Computed values

Mg-Si co-doped wurtzite AlN with 25% Mg and 25% Si on the cation sites, stress-free, one quasi-random Al24Mg12Si12N48 cell
functional: DFT (LDA)
piezoelectrically stiffened longitudinal sound velocity along the c axis: 10.45 km s⁻¹

gaseous YI, name: yttrium monoiodide
functional: binary-encounter-Bethe (BEB) theory on Hartree-Fock orbitals with an ωB97M-V threshold
remark: not checked against measurements; Hartree-Fock's electronic state may differ from DFT's
k_ion (Maxwellian electrons, k_BT = 2 eV): 2.8e-15 m³/s
k_ion (Maxwellian electrons, k_BT = 3 eV): 1.2e-14 m³/s
k_ion (Maxwellian electrons, k_BT = 5 eV): 4.4e-14 m³/s
k_ion (Maxwellian electrons, k_BT = 10 eV): 1.4e-13 m³/s

free-standing (-101) slab of monoclinic (P21/c) HfO2 with 8 cation layers, with 1 × (O replaced by 2 F) on each face per 35 Å² cell
functional: r2SCAN+rVV10
remark: not checked against measurements; the k-mesh can miss a band edge
electron affinity from the bulk CBM, averaged over both surfaces: 4.16 eV

polar orthorhombic (Pca21) ZrO2 with Sc on 6.25% of the cation sites and compensating vacancies on 1.56% of the O sites, (001) film at 0% biaxial strain, one quasi-random Zr30Sc2O63 cell, lowest unconstrained path found for polarization reversal in 32 formula units
functional: r2SCAN+rVV10
remark: not checked against measurements; the path passes a structure below both polar states
energy barrier to polarisation reversal, ΔE_b: 30.1 meV per formula unit

the reaction Al(N(CH3)2)3F* → Al(N(CH3)2)3* + F* on Al-terminated RuAl(100)
functional: rev-vdW-DF2
remark: this method missed its lab check
E_TS − E_IS, with the adsorbed reactant as initial state: 0.55 eV

the gas-phase dissociation MoF2(NH2) → MoF2 + NH2
functional: CCSD(T)//ωB97X-D3(BJ)
remark: not checked against measurements
dissociation energy at 0 K: 3.77 eV

gas-phase reaction Ir(acac)(C4H6) → Ir(acac) + butadiene, C4H6: butadiene, acac: acetylacetonato
functional: a collision-limit estimate on PBE0-D3(BJ)
remark: not checked against measurements
log10 of the upper limit to the high-pressure-limit rate constant (s⁻¹) at 200 °C: -25.3
log10 of the upper limit to the high-pressure-limit rate constant (s⁻¹) at 300 °C: -17.4
log10 of the upper limit to the high-pressure-limit rate constant (s⁻¹) at 400 °C: -11.8

4H-SiC, H_i–P_Si center, on the hexagonal site of Si, net spin 1 μB at charge +1 and 0 μB at charge 0, in a metastable form at charge 0
functional: DD-r2SCAN
remark: one charge is never the lowest (negative U)
mass-weighted structural difference ΔQ = (Σ m_i ΔR_i²)^½ between charge states +1 and 0: 1.19 amu^½ Å
largest atomic displacement between the +1 and 0 charge states: 0.19 angstrom

gaseous MoBr2(CO), name: dibromo(carbonyl)molybdenum
functional: ωB97M-V//ωB97X-D3(BJ)
Mo 4d contribution to the orbital from which the electron is removed in vertical ionisation: 60 %
Br 4p contribution to the orbital from which the electron is removed in vertical ionisation: 38 %
RMS radius of the orbital vacated by vertical ionization: 1.9 angstrom

gaseous ScOBr, name: bromooxoscandium
functional: CCSD(T)//ωB97X-D3(BJ)
remark: not checked against measurements
vertical IP: 10.16 eV
ionization energy (adiabatic): 9.56 eV
vertical electron affinity: 1.31 eV
adiabatic electron affinity (EA_a): 1.45 eV
vertical detachment energy of the anion: 1.49 eV

AlSb [F-43m], Ge on Al's site, charge +1, no free-carrier scattering, 1e20 defects/cm³
functional: HSE06 (partly with r2SCAN force constants) + T-matrix and Boltzmann transport
remark: the same calculation in r2SCAN missed its lab check on dopants that give free carriers; the defect's scattering is probably a little low
average defect scattering rate of 0.5 THz phonons from the force-constant difference alone: 0.0031 ns⁻¹
average defect scattering rate of 1 THz phonons from the force-constant difference alone: 0.082 ns⁻¹
average defect scattering rate of 1.5 THz phonons from the force-constant difference alone: 1.2 ns⁻¹
average defect scattering rate of 2 THz phonons from the force-constant difference alone: 8.9 ns⁻¹
average defect scattering rate of 3 THz phonons from the force-constant difference alone: 8.6 ns⁻¹

a-InGaZnO (In:Ga:Zn = 2:3:1), Ga atom (neighbours O at 1.83, 1.83, 1.88 and 1.89 Å; nearest metal Zn at 2.79 Å; 4.19 Å from the defect) at an O vacancy (charge +1; the missing O was bonded to 2 In and 1 Ga; nearest metals Ga at 1.6 Å, In at 2.5 Å, In at 2.6 Å, Zn at 2.9 Å and Ga at 2.9 Å)
functional: DFT (r2SCAN)
remark: not checked against measurements; a learned potential made the glass; this method's Ga and In couplings were 30 to 70% too small in two measured radicals; the isotropic part lacks core polarization; this form is never the stable one in HSE06
Fermi contact term of the ⁶⁹Ga nucleus: 123 MHz
⁶⁹Ga principal hyperfine coupling (smallest in magnitude): 119 MHz
⁶⁹Ga HFC tensor principal value of intermediate magnitude: 119 MHz
principal ⁶⁹Ga HFCC (largest in magnitude): 132 MHz

gas-phase ion-pair dissociation e⁻ + GaI2 → GaI⁺ + I⁻ + e⁻
functional: CCSD(T)//ωB97X-D3(BJ)
remark: not checked against measurements
thermochemical reaction threshold ΔE(0 K): 7.12 eV

Si (Fd-3m) substitutionally doped with 1.5×10²¹ cm⁻³ Al (3.12 at.%), periodic array of neutral dopants, at the undoped r2SCAN lattice, no spin-orbit coupling
functional: DFT (r2SCAN)
remark: the same calculation in HSE06 missed its lab check
rigid-band optical mass of the undoped host at the same hole density: 0.393 m_e
rigid-band unscreened plasma energy of the pristine host at equal hole density: 2.33 eV

P21/c HfO2 with 3.12% of the cations replaced by Mg, charge-balanced by O vacancies at 1.56% site concentration, clamped to the polar phase's (001) plane at 0% biaxial strain, in its own lowest orientation, one quasi-random Hf31MgO63 cell
functional: DFT (r2SCAN)
remark: not checked against measurements
mean static dielectric constant at fixed strain: 17.4
static κ normal to the film at fixed strain, long axis out-of-plane, 2-fold axis in-plane: 14.9
⟨ε_∞⟩: 4.50
smallest principal component of the clamped static dielectric tensor: 14.5
intermediate principal value of the clamped static dielectric tensor: 18.7
largest principal low-frequency dielectric constant, clamped (fixed strain): 18.9

clean Ru(0001) surface, reaction [C4H9S]* + Ru(dmpd)2 → dmpd* + [C4H9S]Ru(dmpd) (Ru(dmpd)2 = bis(2,4-dimethylpentadienyl)ruthenium) at a full inhibitor layer of butanethiol (bound by BuSH → C4H9S* + ½ H2; 5.7 per nm²), 1.57 nm² cell, gas at 10 Pa
functional: transition-state theory on optB88-vdW//r2SCAN+rVV10
remark: not checked against measurements; a surface atom is drawn up, over an unknown barrier; an inhibitor lifts off the surface, over an unknown barrier; from a constrained structure, not a true saddle; with estimated vibrations
log k (base 10, k in s⁻¹) for the surface reaction from the adsorbed state at 250 °C: -54.3

unsupported 8-cation-layer (011) slab cleaved from ferroelectric o-ZrO2 (Pca21), polar axis c, with 1 HCl taken up on each face per 38 Å² cell
functional: LDA on r2SCAN+rVV10 geometries
remark: not checked against measurements; includes the effect of the field from its faces' net charge; it may have no barrier to the lower form; rough, as the bare film leaves this phase; only metastable
energy of adsorption on the initially bare film, per HCl (negative when energetically favoured): -1.547 eV

O vacancy in the vicinity of the a-InGa3Zn2O8/a-HfO2 interface, 1.4 Å into the amorphous InGa3Zn2O8 from interface 1, at a site bonded to 2 Ga + 1 Hf, Fermi level at the VBM of amorphous InGa3Zn2O8, against O2 molecules
functional: hybrid DFT (HSE06)
remark: one site in one model; includes a wider rearrangement of the stack; not converged with the cell's size; not checked against measurements
ΔH_f (q = 0): 2.54 eV

anatase TiO2 [I41/amd], Cu on Ti's site, charge +2, spin 5/2, about Cs symmetry, nucleus: O with 2 Ti at 1.92 to 1.94 Å and 1 Cu at 1.93 Å, 1.93 Å from the atom with the most spin
functional: hybrid DFT (HSE06)
remark: a lower, rearranged state exists
¹⁷O HFC principal value A_ii (lowest in magnitude): -8.16 MHz
¹⁷O A-tensor eigenvalue of intermediate magnitude: -8.90 MHz
largest-magnitude principal value of the ¹⁷O hyperfine tensor: -22.3 MHz
core contribution to the ¹⁷O Fermi contact term: 4.01 MHz

beta-MoB, axes c < a < b
functional: RPBE + Boltzmann transport with electron-phonon scattering
remark: the same calculation in r2SCAN missed its lab check
electrical resistivity due to phonon scattering at 295 K, current along a: 17.3 uOhm cm
b-axis phonon-limited resistivity at 295 K: 13.7 uOhm cm
phonon-limited electrical resistivity along c at 295 K: 11.7 uOhm cm
phonon-limited electrical resistivity at 295 K from the direction-averaged conductivity: 13.9 uOhm cm
electron mean free path at 295 K, ρλ/ρ_ph: 5.28 nm

aqueous conversion of [Ru(C2H5O7P2)(H2O)4] (octahedral, doublet, ligand bound by 2 phosphoryl O, protonated at alcohol O and phosphoryl O) to [Ru(C2H5O7P2)(H2O)4] (octahedral, doublet, ligand bound by 1 alcohol O and 1 phosphoryl O, protonated at phosphoryl O ×2), ligand, in any protonation state: 1-hydroxyethane-1,1-diphosphonate
functional: r2SCAN-D4/SMD//B3LYP-D4 with no outer waters
remark: not checked against measurements
ΔG⦵ at 25 °C: -8.3 kJ/mol

Cu_2 cluster supported on a MoTe2 monolayer, lowest form found, unreacted with the surface
functional: r2SCAN+rVV10
remark: this method missed its lab check
average adatom–adatom binding energy per atom of the cluster, isolated-adatom reference (positive = attractive): 0.27 eV
energy to remove one atom from the cluster as an isolated adatom: 0.54 eV
per-atom energy with the bulk metal as zero: 2.11 eV
E_b/n relative to isolated gas-phase atoms (positive = bound): 2.02 eV

O vacancy in the vicinity of the a-InGaZn4O7/a-Al2O3 interface, 2.1 Å into the amorphous Al2O3 from interface 2, at a site bonded to 3 Al
functional: TASK
remark: one site in one model; one charge is only metastable; a nearby site is lower; a lower state of another sort isn't counted; not converged with the cell's size; a lower structure may be missing; the same calculation in HSE06 missed its lab check
E(+2/+1) − E_V, with E_V of amorphous InGaZn4O7: 3.09 eV
E(+2/0) − E_V, with E_V of amorphous InGaZn4O7: 2.33 eV

low-density a-InGaZnO4 (ρ = 4.75 g/cm³), In atom (neighbours O at 2.05, 2.06, 2.12, 2.19 and 2.32 Å; nearest metal Ga at 3.19 Å; 4.32 Å from the defect) at an O vacancy (charge +1; the missing O was bonded to 1 In and 2 Ga; nearest metals In at 1.8 Å, Ga at 1.8 Å, Ga at 2.8 Å, Ga at 3.2 Å and Zn at 3.6 Å)
functional: LAK on r2SCAN geometries
remark: not checked against measurements; a learned potential made the glass; the isotropic part lacks core polarization; this form is never the stable one in HSE06
A_iso(¹¹⁵In): 94.0 MHz
A_min(¹¹⁵In) (hyperfine principal value of smallest magnitude): 91.0 MHz
principal ¹¹⁵In hyperfine coupling constant of intermediate magnitude: 91.0 MHz
largest-magnitude principal value of the ¹¹⁵In hyperfine tensor: 100 MHz